{"formula": "silicon (110) surface, fully hydrogen-terminated with one H per top Si atom, after adsorbing 1.6 HF per nm²", "case": "reaction HF(g) → HF(surface, split or whole), in-plane supercell area: 1.25 nm2", "xc": "HSE06//r2SCAN+rVV10", "remark": "r2SCAN+rVV10 missed its lab check on metals; a rebuilt layer, which a real surface needn't reach", "average reaction energy from 0.8 per nm² to this coverage [eV]": -1.23}
{"formula": "initially bare SrO-terminated tetragonal SrTiO3(001) surface with 2 Br in place of each of 2.5 O per nm²", "case": "reaction O(surface) + 2 HBr(g) → 2 Br(surface) + H2O(g), in-plane supercell area: 1.21 nm2", "xc": "rev-vdW-DF2//r2SCAN+rVV10", "remark": "not checked against measurements; a rebuilt layer, which a real surface needn't reach", "mean reaction energy between zero coverage and this coverage [eV]": -2.98, "average reaction energy from 0.8 per nm² to this coverage [eV]": -2.67}
{"formula": "GaN(10-10) bearing one F on each top Ga and one H on each top N, with 6.1 × 10¹⁴ N cm⁻² replaced by 3 F each", "case": "reaction N(surface) + 3 HF(g) → 3 F(surface) + NH3(g), in-plane supercell area: 0.99 nm2", "xc": "HSE06//r2SCAN+rVV10", "remark": "not checked against measurements", "mean reaction energy between zero coverage and this coverage [eV]": -1.42, "average reaction energy from 4.1 per nm² to this coverage [eV]": -2.02}
{"formula": "initially unpassivated TiN(100) with iodine adsorbed to an areal density of 2.8 atoms/nm²", "case": "reaction I(g) → I(surface), in-plane supercell area: 0.71 nm2", "xc": "RPBE//r2SCAN+rVV10", "remark": "not checked against measurements", "mean reaction energy between zero coverage and this coverage [eV]": -2.31}
{"formula": "Ge(110):H, one H on each top Ge atom, after substituting Br for 8.8 H per nm²", "case": "reaction H(surface) + 1/2 Br2(g) → Br(surface) + 1/2 H2(g), in-plane supercell area: 1.36 nm2", "xc": "r2SCAN+rVV10", "remark": "this method missed its lab check on metals; a rebuilt layer, which a real surface needn't reach", "mean reaction energy between zero coverage and this coverage [eV]": -1.15}
{"formula": "hexagonal 4H-SiC(11-20), initially bare, with Br adsorbed at 7.5 per nm²", "case": "reaction Br(g) → Br(surface), in-plane supercell area: 1.07 nm2", "xc": "rev-vdW-DF2//r2SCAN+rVV10", "remark": "r2SCAN+rVV10 missed its lab check on metals", "mean reaction energy between zero coverage and this coverage [eV]": -2.83}
{"formula": "initially bare Rh(100), after adsorbing 7.0 S per nm²", "case": "reaction S(g) → S(surface), 1.15 nm² cell", "xc": "RPBE//r2SCAN+rVV10", "remark": "r2SCAN+rVV10 missed its lab check; its electronic state is in doubt; r2SCAN+rVV10's magnetism here may be an artefact", "mean reaction energy between zero coverage and this coverage [eV]": -5.26}
{"formula": "initially unpassivated InP(110) with oxygen adsorbed to an areal density of 0.7 atoms/nm²", "case": "reaction 1/2 O2(g) → O(surface), in-plane supercell area: 1.47 nm2", "xc": "rev-vdW-DF2//r2SCAN+rVV10", "remark": "r2SCAN+rVV10 missed its lab check on metals; this coverage is unstable against its neighbours, or a lower structure was missed", "mean reaction energy between zero coverage and this coverage [eV]": -1.79}
{"formula": "initially unpassivated NbN(100) with hydrogen adsorbed to an areal density of 7.7 atoms/nm²", "case": "reaction H(g) → H(surface), in-plane supercell area: 0.78 nm2", "xc": "rev-vdW-DF2//r2SCAN+rVV10", "remark": "not checked against measurements; a rebuilt layer, which a real surface needn't reach", "mean reaction energy between zero coverage and this coverage [eV]": -2.47}
{"formula": "diamond(111), with one H on each top C atom, after replacing 9.1 H per nm² by F", "case": "reaction H(surface) + 1/2 F2(g) → F(surface) + 1/2 H2(g), in-plane supercell area: 0.88 nm2", "xc": "r2SCAN+rVV10", "remark": "this method missed its lab check on metals", "mean reaction energy between zero coverage and this coverage [eV]": -2.02}
{"formula": "(010)-oriented NiSi (Pnma axes, b shortest) with 14.2 nitrogen atoms per square nanometer adsorbed on its previously bare surface", "case": "reaction 1/2 N2(g) → N(surface), in-plane supercell area: 1.13 nm2", "xc": "rev-vdW-DF2//r2SCAN+rVV10", "remark": "not checked against measurements; a rebuilt layer, which a real surface needn't reach; the starting surface has a lower form", "mean reaction energy between zero coverage and this coverage [eV]": -0.80, "average reaction energy from 10.6 per nm² to this coverage [eV]": -0.84}
{"formula": "clean Ru(10-10) surface after uptake of 13.1 I atoms/nm²", "case": "reaction HI(g) → I(surface) + 1/2 H2(g), in-plane supercell area: 0.92 nm2", "xc": "r2SCAN+rVV10", "remark": "this method missed its lab check; a rebuilt layer, which a real surface needn't reach; its electronic state is in doubt; r2SCAN+rVV10's magnetism here may be an artefact", "mean reaction energy between zero coverage and this coverage [eV]": -1.31}